Q: What does GGA-PBEsol give for the intermetallic Zr₅Zn₄Ga (1 1 0) surface (space group P4/mmm) (8.7 Å film)?
A: The work function φ is 3.88 eV.

Task: estimate the r2SCAN meta-GGA result for the (010) surface of PuNiC2 (space group Amm2) (4.5 Å film).
Answer: work function φ 3.69 eV